{"formula": "AlCNbTi", "sg": "P6̄m2, #187", "case": "(112̄0) facet, 7.6 Å film", "xc": "PET-OMAD-S (machine-learned potential)", "E_surf [J m-2]": 2.65}
{"formula": "PbCdTe2", "sg": "R-3m", "case": "In substituting for Pb, 1 in 7", "xc": "DFT-LDA", "a [Å]": 4.338, "unit cell dimension c [Å]": 21.20, "mean dopant–neighbour distance over the 6 closest atoms [Å]": 3.084, "relative variation of the volume per atom [%]": -1.062}